1. (111)-oriented CoSi2 with a bare surface ending in the atomic planes Si, Co, Si, surface Co atom (bonded to 7 Si, and to Si of the adsorbate; 0.5 Å below the adsorbate-free surface's top heavy atom) beside reacted SiH2Cl2 (split into ClH2Si (on Co and Si) and Cl (on Co and Si)), at a coverage of 0.91/nm²: r²SCAN+rVV10 (remark: other products may be lower) shortest Co–Si bond length 2.22 Å, d_max(Co–Si) 2.44 Å, d(Co–Si_ads) 2.20 Å